DFT results

Crystal; Symmetry; Case; Theory; Remark; Highest zone-center phonon frequency [cm⁻¹]
Al3MgBa; I-4m2, #119; -1% strain applied along the [100] axis; SevenNet-l3i5 (machine-learned potential); without LO-TO splitting; 270
CuAuAl4; I422, #97; cell parameters taken from Mg4AuCu; DFT-PBEsol; without LO-TO splitting; 208